Computed values

O vacancy near the SiO$_2$/GaN interface, polar faces of GaN, GaN(000$\bar{1}$)/a-SiO$_2$, N face, interface 2, 1.4 Å into a-SiO$_2$, site coordinated by 2 Si
functional: TASK
remark: one site in one model; includes a wider rearrangement of the stack; not converged with the cell's size; the same calculation in HSE06 missed its lab check
+2/0 CTL relative to the GaN VBM: 2.19 eV

interface-adjacent H interstitial in the Al$_2$O$_3$/GaN(0001) heterostructure, defect 2.5 Å deep in GaN from interface 1, gallium face (0001) in contact with Al$_2$O$_3$, attached to 1 N when its charge is +1 and 2 Ga when it is -1
functional: HSE06
remark: one site in one model; a metastable level; this method missed its lab check
0/-1 CTL relative to the GaN VBM: 1.76 eV
depth of the (0/-1) level below the GaN conduction band minimum: 1.45 eV
ε(0/-1) − E$_{VBM}$, a-Al$_2$O$_3$: 2.16 eV
conduction band minimum of amorphous Al$_2$O$_3$ minus the (0/-1) charge transition level: 3.28 eV

an N dangling bond (backed by three Ga) near the interface of Si3N4 on the polar faces of GaN, 1.0 Å into the GaN from interface 2, the N face, (000-1), of GaN against Si3N4
functional: r2SCAN
remark: one site in one model; the same calculation in HSE06 failed its lab check on Si and SiC
0/-1 CTL relative to the GaN VBM: 0.84 eV

near-interface interstitial H atom in the pseudomorphic Al$_{0.25}$Ga$_{0.75}$N-on-GaN(0001) stack, 2.7 Å into the GaN from interface 1, the Ga face, (0001), of GaN against Al0.25Ga0.75N, bonded to 1 Ga + 1 N at charge +1, bonded to 3 Ga at charge -1
functional: r2SCAN
remark: one site in one model; one charge is only metastable; the same calculation in HSE06 missed its lab check
+1/0 CTL relative to the GaN VBM: 2.99 eV

an N dangling bond (backed by three Ga) near the interface of Al2SiO5 on GaN(0001), 1.2 Å into the GaN from interface 2, the N face, (000-1), of GaN against Al2SiO5
functional: HSE06
remark: one site in one model; this method failed its lab check on Si and SiC
+1/0 CTL relative to the GaN VBM: 0.81 eV
depth of the (+1/0) level below the GaN conduction band minimum: 2.40 eV
ε(+1/0) − E$_{VBM}$, a-Al$_2$SiO$_5$: 1.76 eV
conduction band minimum of amorphous Al$_2$SiO$_5$ minus the (+1/0) charge transition level: 3.96 eV
0/-1 CTL relative to the GaN VBM: 1.65 eV
depth of the (0/-1) level below the GaN conduction band minimum: 1.56 eV